At the AM05 level, the (100) facet of VMgGe in P4/nmm (9.5 Å film) (remark: doubtful: it includes the strain energy of another functional's geometry) shows a surface energy per unit area of 1.71 J m-2. At the DFT (PBEsol) level, the (0001) surface of FeCuO3 in R-3 (4.5 Å film) (remark: not the ground state) shows a net magnetization of 0.59 μ_B/atom. According to SCAN, η-AuSn4 in Ccce has an average DOS within approximately ±0.4 eV of the Fermi level of 0.391 states/eV per atom. According to hybrid DFT (HSE06), a Nb_W center in WV₄Ti in F4̄3m (1 in 4) has an average DOS within approximately ±0.4 eV of the Fermi level of 1.156 states/eV per atom. At the DFT (PBEsol) level, AlPtTi in P6₃/mmc shows an average DOS within approximately ±0.4 eV of the Fermi level of 0.717 states/eV per atom. According to hybrid DFT (HSE06), the (100) facet of NiSc₃C₄ in Immm (5.1 Å film) has an average DOS within approximately ±0.2 eV of the Fermi level of 0.377 states/eV per atom. According to DFT (r2SCAN), the (010) surface of MgPd3P in P21/m (3.9 Å film) has a ⟨dNN⟩ of 2.394 Å, a separation of the film's two opposite outermost atomic planes of 2.128 Å and a minimum distance between any two atoms of 2.323 Å. According to DFT-LDA, Fe substituting for Pt in 1T-PtS2 in P-3m1 (1 in 9) (remark: doubtful: it includes the strain energy of another functional's geometry) has an energy of substitution of 0.10 eV. At the DFT (r2SCAN) level, NiMg₄O₅ in C2/m shows an atomic volume of 9.2 Å^3/atom. According to hybrid DFT (HSE06), the (110) facet of Al₅Ni₂RuTi₂ in P4/mmm (6.2 Å film) has a workfunction of 4.37 eV. According to PET-OMat-S (machine-learned potential), Cu₂Cs₂SSe in Amm2 has a lowest zone-center optical phonon frequency (negative if imaginary) of 29.11 cm^-1. According to SevenNet-l3i5 (machine-learned potential), Ir2CoZn in P4mm has an atomic volume of 13.5 Å^3/atom. According to DFT (r2SCAN), a neutral Sᵢ center in Cd₆SSe₂Te₃ in P4̄m2 (24-atom cell) has a computed largest energy gap near the Fermi level of 1.026 eV and a computed HOMO-LUMO energy gap ΔEHL of 1.026 eV. At the N12 level, a neutral Ir interstitial in Sc2Ir5P2 in P4/mmm (36-atom cell) shows an average DOS within approximately ±0.4 eV of the Fermi level of 0.396 states/eV per atom. According to DFT (r2SCAN), a Lu_Y center (next to 1 As, 2 P and 3 Te) in Y₈AsP₃Te₄ in R3̄m (1 in 16) has an energy of substitution of 0.37 eV. According to DFT (r2SCAN), a neutral Ni_Al center in Al₂CuNiIr₂Zr₂ in P4̄m2 (32-atom cell, from the pure elements) has a formation energy E_f of 1.85 eV.